Calculated properties

PBEsol gives MoFe2Pt (I-4m2) (remark: doubtful) an orbital magnetic moment of the most magnetic element of 0.065 μB.
PET-OMat-S (machine-learned potential) predicts that CoNiIn12 intermetallic (I4/mmm, No. 139) has a mean atomic volume of 24.1 Å^3/atom.
TASK gives zinc gallium oxide spinel a hole eff. mass (directional harmonic avg.) of 1.577 m0.
SevenNet-0 (machine-learned potential) gives BeHg3Te4 (I-42m) a mean atomic volume of 32.5 Å^3/atom.
HSE06 gives Co5Ni7 intermetallic (Cmmm, No. 65) a magnetization M of 1.29 μB/atom.
RPA@r2SCAN gives Cr4Mo intermetallic (R-3m, No. 166) an enthalpy of formation of 0.06 eV/atom.
HSE06 gives GeSi5 (P2/c, No. 13) (+3% equibiaxial strain in (001)) a computed lowest direct bandgap of 0.636 eV, a hole eff. mass (directional harmonic avg.) of 0.192 m0, an E_strain of 19.43 meV per atom and a half-trace of the in-plane stress tensor (compression negative) of 4.880 GPa.
PBEsol predicts that the strontium lead chloride SrPbCl6 (R-3m, No. 166) (at the lattice parameters of SrPtCl6) has an average electron effective mass of 0.18 m0.
rVV10 predicts that COSe (R3m, No. 160) (under 1 GPa) has a mean atomic volume of 20.4 Å^3/atom.
PBEsol gives Ag4Sn3Se8 (R-3m) a mean atomic volume of 24.2 Å^3/atom.
r2SCAN+rVV10 gives the titanium molybdenum rhenium sulfide TiMoReS6 (P3m1, No. 156) a magnetization M of 0.06 μB/atom.
PBEsol predicts that the tungsten vanadium boride W4VB6 (Cmmm, No. 65) has an electronic density of states near the Fermi level (within about 0.4 eV) of 0.384 states/eV per atom.